First-principles data

PBEsol ΔSCF on r2SCAN+rVV10 geometries gives a surface Mo atom (bonded to 2 O and 10 Mo, and to O of the adsorbate; 1.1 Å below the adsorbate-free surface's top heavy atom) beside reacted SiMe3(OMe) (split into C3H9Si (on O) and CH3O (on Mo)) on Mo(110)-(2×1) with 0.5 ML of O in threefold hollow sites (coverage 0.89 per nm²) (remark: its lab check passed, but had no case like this; other products may be lower) a core-level Mo 3d5/2 binding energy (from the Fermi level, calibrated to one measured line) of 228.32 eV and a core-level Mo 3d5/2 binding-energy shift (relative to the substrate's own line) of 0.42 eV.
PBEsol ΔSCF on r2SCAN+rVV10 geometries predicts that a Mo atom (in C8H25MoN4; bonded to 4 N, and to 2 O of the surface) of reacted Mo(NMe2)4 (turned into C8H25MoN4 (with H from the slab, on O)) on amorphous SiO$_2$ with a surface OH density of 4.1 nm⁻² (coverage 0.69 per nm²) (remark: its lab check passed, but had no case like this; one small patch, and a learned potential made the glass; the surface is metastable, as it has a lower form; its calibration, in a metal, may not carry over; other products may be lower; less sure for a transition metal in a compound) has a core-level Mo 3d5/2 binding energy (from the vacuum level of the adsorbate-free surface, calibrated to one measured line) of 233.55 eV.
r2SCAN ΔSCF on r2SCAN+rVV10 geometries gives a Mo atom (in ClMoO2; bonded to 2 O and Cl, and to O of the surface) of the adsorbed product of the step O-H* + MoO2Cl2 → O-MoO2Cl* + HCl on dimerized Si(100) (2×1) fully covered by OH/H pairs, one per dimer, with the OH groups in line along one side of the row (coverage 0.85 per nm²) (remark: its lab check passed, but had no case like this; its calibration, in a metal, may not carry over; the product may have lower forms; less sure, as electrons probably drifted into a level that the hole pulls down; functionals disagree widely; less sure for a transition metal in a compound) a core-level Mo 3d5/2 binding energy (from the vacuum level of the adsorbate-free surface, calibrated to one measured line) of 236.22 eV.